Simulation summary

[DFT (LDA)] 6H-SiC (P6_3mc, No. 186): relative energy E_rel (reference: R3m structure) = -0.17 meV per atom